Simulation summary

r2SCAN+rVV10 run on Ho1 Se2 Tl1 (space group R-3m) finished: in-plane (ab) electron effective mass = 0.63 mₑ, effective mass of electrons along the crystallographic c axis = 1.1 mₑ